Experimentally, unstrained TiO2 (anatase, I41/amd) has a hole mass of 0.8 m_e (298 K). LDA gives rutile TiO$_2$ (+3% biaxial strain in the (001) plane) a m$_h$* (harmonic average over directions) of 1.820 mₑ.
PBEsol gives orthorhombic CdZnSnO$_4$ (space group No. 51) (-1.5% uniaxial strain along [001]) (remark: doubtful) a m$_h$* (harmonic average over directions) of 2.977 mₑ.
LDA (VWN) gives tetragonal LaTaO$_4$ (space group No. 115) a m$_h$* (harmonic average over directions) of 3.509 mₑ.
PBE gives rhombohedral Na$_2$TaNbS$_6$ (space group No. 146) a m$_h$* (harmonic average over directions) of 0.931 mₑ.